First-principles data

cubic yttrium oxide (space group Ia-3), (Vac$_{O}$–N$_{O}$) defect complex, defect charge +1, C1 point symmetry by PBEsol at r2SCAN's lattice => d$_{min}$(N–Y) at the defect 2.175 Å